Simulation summary

## MgInF$_5$ [C2/c, No. 15], electron transport
HSE06+SOC results
maximum PF/τ at 300 K: 3.1 ×10¹⁰ W/(m K² s)
maximum PF/τ at 600 K: 8.7 ×10¹⁰ W/(m K² s)
maximum PF/τ at 900 K: 16 ×10¹⁰ W/(m K² s)

## Engel's salt (KMgH$_9$C$_2$O$_{10}$), p-type conduction
r2SCAN+SOC results
remark: The holes are so heavy that they may hop rather than move in bands, which the calculation assumes
maximum PF/τ at 300 K: 4.4 ×10¹⁰ W/(m K² s)
maximum PF/τ at 600 K: 2.8 ×10¹⁰ W/(m K² s)
maximum PF/τ at 900 K: 2.2 ×10¹⁰ W/(m K² s)

## half-Heusler VCoSn [F$\bar{4}$3m, No. 216], electron transport
r2SCAN+SOC results
remark: The undoped crystal's own electrons and holes change the coefficient by 10 μV/K or more up to 10¹⁸ per cm³ at 600 K and up to 10¹⁹ at 900 K, and the second set's often at heavier doping and lower temperature too. Those values hang on the gap, and on giving electrons and holes the same relaxation time
maximum PF/τ at 300 K: 11 ×10¹⁰ W/(m K² s)
maximum PF/τ at 600 K: 34 ×10¹⁰ W/(m K² s)
maximum PF/τ at 900 K: 53 ×10¹⁰ W/(m K² s)

## YIn$_3$S$_6$ [P2$_1$/m, No. 11], electron transport
r2SCAN+SOC results
maximum PF/τ at 300 K: 4.4 ×10¹⁰ W/(m K² s)
maximum PF/τ at 600 K: 9.9 ×10¹⁰ W/(m K² s)
maximum PF/τ at 900 K: 15 ×10¹⁰ W/(m K² s)